Simulation summary

an isolated pair of neutral Ca and Sc atoms, lowest electronic state found, relative to the separate atoms | scalar-relativistic ωB97M-V (remark: not checked against measurements) | interaction energy at a separation of 1.8 Å: 5.143 eV | interaction energy at a separation of 2 Å: 3.043 eV | interaction energy at a separation of 2.2 Å: 2.066 eV | interaction energy at a separation of 2.4 Å: 1.274 eV | interaction energy at a separation of 2.6 Å: 0.800 eV | interaction energy at a separation of 2.8 Å: 0.555 eV
isolated Rh⁰–Ag⁰ atom pair, lowest electronic state found, relative to the separate atoms | scalar-relativistic CCSD(T) (remark: not checked against measurements) | interaction energy at a separation of 0.4 Å: 5739.0 eV | interaction energy at a separation of 0.5 Å: 3032.4 eV | interaction energy at a separation of 0.6 Å: 1731.6 eV | interaction energy at a separation of 0.7 Å: 995.1 eV | interaction energy at a separation of 0.8 Å: 574.6 eV | interaction energy at a separation of 0.9 Å: 344.8 eV
isolated Cs⁰–La⁰ atom pair, lowest electronic state found, relative to the separate atoms | scalar-relativistic MP2 (remark: not checked against measurements) | interaction energy at a separation of 1.5 Å: 68.63 eV | interaction energy at a separation of 1.6 Å: 48.77 eV | interaction energy at a separation of 1.8 Å: 25.25 eV | interaction energy at a separation of 2 Å: 12.95 eV | interaction energy at a separation of 2.2 Å: 6.368 eV | interaction energy at a separation of 2.4 Å: 2.925 eV
isolated He⁰–Cs⁰ atom pair, lowest electronic state found, relative to the separate atoms | scalar-relativistic r2SCAN (remark: not checked against measurements) | interaction energy at a separation of 1.4 Å: 9.515 eV | interaction energy at a separation of 1.5 Å: 7.006 eV | interaction energy at a separation of 1.6 Å: 5.133 eV | interaction energy at a separation of 1.8 Å: 2.714 eV | interaction energy at a separation of 2 Å: 1.419 eV | interaction energy at a separation of 2.2 Å: 0.747 eV
isolated Cl⁰–W⁰ atom pair, lowest electronic state found, relative to the separate atoms | scalar-relativistic LDA (remark: not checked against measurements) | interaction energy at a separation of 0.3 Å: 7321.9 eV | interaction energy at a separation of 0.35 Å: 4890.5 eV | interaction energy at a separation of 0.4 Å: 3380.4 eV | interaction energy at a separation of 0.45 Å: 2378.1 eV | interaction energy at a separation of 0.5 Å: 1702.8 eV | interaction energy at a separation of 0.6 Å: 932.7 eV
isolated La⁰–Os⁰ atom pair, lowest electronic state found, relative to the separate atoms | scalar-relativistic MP2 (remark: not checked against measurements; less sure, as one determinant describes the pair poorly) | interaction energy at a separation of 0.8 Å: 839.7 eV
isolated C⁰–Se⁰ atom pair, lowest electronic state found, relative to the separate atoms | scalar-relativistic LDA (remark: not checked against measurements) | interaction energy at a separation of 0.9 Å: 53.92 eV | interaction energy at a separation of 1 Å: 29.36 eV | interaction energy at a separation of 1.1 Å: 13.67 eV | interaction energy at a separation of 1.2 Å: 3.975 eV | interaction energy at a separation of 1.3 Å: -1.812 eV | interaction energy at a separation of 1.4 Å: -5.092 eV
an isolated pair of neutral Mg and Cs atoms, lowest electronic state found, relative to the separate atoms | scalar-relativistic Hartree-Fock (remark: not checked against measurements) | interaction energy at a separation of 0.2 Å: 11426.0 eV | interaction energy at a separation of 0.25 Å: 7059.7 eV | interaction energy at a separation of 0.3 Å: 4709.0 eV | interaction energy at a separation of 0.35 Å: 3269.5 eV | interaction energy at a separation of 0.4 Å: 2312.6 eV | interaction energy at a separation of 0.45 Å: 1679.1 eV
isolated Li⁰–O⁰ atom pair, lowest electronic state found, relative to the separate atoms | scalar-relativistic ωB97M-V (remark: not checked against measurements) | interaction energy at a separation of 1.2 Å: -1.324 eV | interaction energy at a separation of 1.3 Å: -2.476 eV
isolated Mo⁰–Tl⁰ atom pair, lowest electronic state found, relative to the separate atoms | scalar-relativistic MP2 (remark: not checked against measurements) | interaction energy at a separation of 1 Å: 283.4 eV
an isolated pair of neutral Rh atoms, lowest electronic state found, relative to the separate atoms | scalar-relativistic Hartree-Fock (remark: not checked against measurements) | interaction energy at a separation of 1.4 Å: 31.05 eV | interaction energy at a separation of 1.5 Å: 20.28 eV | interaction energy at a separation of 1.6 Å: 13.43 eV | interaction energy at a separation of 1.8 Å: 6.911 eV | interaction energy at a separation of 2 Å: 3.479 eV | interaction energy at a separation of 2.2 Å: 1.264 eV
an isolated pair of neutral Mn and Co atoms, lowest electronic state found, relative to the separate atoms | scalar-relativistic LDA (remark: not checked against measurements) | interaction energy at a separation of 0.6 Å: 558.7 eV | interaction energy at a separation of 0.7 Å: 301.0 eV | interaction energy at a separation of 0.8 Å: 170.7 eV | interaction energy at a separation of 0.9 Å: 97.81 eV | interaction energy at a separation of 1 Å: 54.78 eV | interaction energy at a separation of 1.1 Å: 29.54 eV
isolated Rh⁰–Te⁰ atom pair, lowest electronic state found, relative to the separate atoms | scalar-relativistic MP2 (remark: not checked against measurements) | interaction energy at a separation of 1 Å: 263.0 eV | interaction energy at a separation of 1.1 Å: 170.3 eV | interaction energy at a separation of 1.2 Å: 108.7 eV | interaction energy at a separation of 1.3 Å: 68.12 eV | interaction energy at a separation of 1.4 Å: 42.13 eV | interaction energy at a separation of 1.5 Å: 25.07 eV
isolated Na⁰–In⁰ atom pair, lowest electronic state found, relative to the separate atoms | scalar-relativistic CCSD(T) (remark: not checked against measurements) | interaction energy at a separation of 0.2 Å: 9783.6 eV | interaction energy at a separation of 0.25 Å: 6013.6 eV | interaction energy at a separation of 0.3 Å: 3963.1 eV | interaction energy at a separation of 0.35 Å: 2766.0 eV | interaction energy at a separation of 0.4 Å: 1984.7 eV | interaction energy at a separation of 0.45 Å: 1434.2 eV
an isolated pair of neutral F and Hf atoms, lowest electronic state found, relative to the separate atoms | scalar-relativistic ωB97M-V (remark: not checked against measurements; lacks spin-orbit coupling, which matters here) | interaction energy at a separation of 0.8 Å: 160.7 eV | interaction energy at a separation of 0.9 Å: 93.55 eV | interaction energy at a separation of 1 Å: 54.65 eV | interaction energy at a separation of 1.1 Å: 30.96 eV | interaction energy at a separation of 1.2 Å: 16.01 eV | interaction energy at a separation of 1.3 Å: 6.452 eV
isolated Al⁰–Ni⁰ atom pair, lowest electronic state found, relative to the separate atoms | scalar-relativistic MP2 (remark: not checked against measurements) | interaction energy at a separation of 1.2 Å: 17.14 eV